Q: What does DFT-LDA give for Sr2CoPO6 in Fm-3m?
A: The net magnetic moment is 0.40 μB/atom.

Task: estimate the TASK result for rhombohedral NaLi2Rh3Te6 in R-3, #148.
Answer: calculated smallest direct gap 0.803 eV